Computed values

hydroxyl-covered monoclinic HfO2(-111) with OH densities of 2.3 nm⁻² (terminal) and 2.3 nm⁻² (bridging), surface Hf atom (bonded to 5 O, and to C of the adsorbate; 1.6 Å below the adsorbate-free surface's top heavy atom) beside intact adsorbed C2H2, surface concentration Γ = 0.76 nm⁻² | r²SCAN on r²SCAN+rVV10 geometries (remark: a bond of the surface opens) | initial-state Bader charge of Hf (no core hole) 2.62 e | Bader charge on core-ionised Hf, counting the hole's positive charge 2.73 e
SiH3(NMe2) adsorbed on bare ZrN(100), coverage 0.73 per nm², intact | r²SCAN+rVV10 (remark: this method missed its lab check) | Ead (negative values indicate attraction to the surface) -2.23 eV